DFT results

- Lu7NbSn16 (P-1): r2SCAN meta-GGA shear modulus μ 41 GPa, Young modulus 103 GPa
- VLi2F6 (#148): r2SCAN+rVV10 shear modulus μ 13 GPa, Young modulus 35 GPa
- AlTi2Ge3 (#38): r2SCAN meta-GGA shear modulus μ 88 GPa, Young modulus 213 GPa
- Al4GaPd4 (#166): DFT (PBEsol) shear modulus μ 59 GPa, Young modulus 157 GPa
- Ti8KO8N4 (#164): r2SCAN meta-GGA shear modulus μ 37 GPa, Young modulus 94 GPa
- chalcopyrite CuBS2: r2SCAN+rVV10 shear modulus μ 70 GPa, Young modulus 177 GPa
- EuBO3 (#167): r2SCAN meta-GGA shear modulus μ 34 GPa, Young modulus 94 GPa
- NiCuAl3 (P-3m1): r2SCAN meta-GGA shear modulus μ 69 GPa, Young modulus 177 GPa
- CsTi2OTe2 (P4/mmm): DFT (PBEsol) shear modulus μ 34 GPa, Young modulus 84 GPa
- In15Au17Zr16 (#217): r2SCAN meta-GGA shear modulus μ 41 GPa, Young modulus 109 GPa
- Ba4Sr4Y4Al3SiO17N2F (P1): r2SCAN meta-GGA shear modulus μ 71 GPa, Young modulus 175 GPa
- CdSnO3 (Pnma): r2SCAN meta-GGA shear modulus μ 83 GPa, Young modulus 216 GPa